{"formula": "SnNbO3", "sg": "P-1, no. 2", "case": "spin-unpolarized", "xc": "r²SCAN+rVV10", "volume [Å³ per atom]": 14.5}